First-principles data

ordered Hf0.5Zr0.5O2 (Cmmm)
functional: HSE06@PBE
calculated minimum direct band gap: 5.644 eV

SnC3 (P-4m2), +1.6% uniaxial strain along [001]
functional: PW91
calculated minimum direct band gap: 0.629 eV